Simulation summary

Formula, Case, Method, Remark, Result
"Er-doped, O-deficient tetragonal ZrO2 (P42/nmc) with Er on 18.8% of cation sites and compensating vacancies on 4.69% of O sites", "zero stress, one Zr26Er6O61 special quasirandom structure (SQS)", r2SCAN+rVV10, nearer to cubic than to tetragonal, mean Bader charge of Er 2.23 e; mean Bader charge of Zr 2.69 e; mean Bader charge of O -1.36 e
"erbium-doped Hf0.5Zr0.5O2, monoclinic P21/c polymorph, 6.25% cation-site substitution, 1.56% of O sites vacant as compensation", "polar-phase (111) in-plane lattice, ε∥ = 0%, this phase in its lowest-energy epitaxial orientation, single quasirandom Hf15Zr15Er2O63 supercell", r2SCAN+rVV10, the monoclinic phase is strongly distorted, mean Bader charge of Er 2.22 e; mean Bader charge of Hf 2.73 e; mean Bader charge of Zr 2.69 e; mean Bader charge of O -1.36 e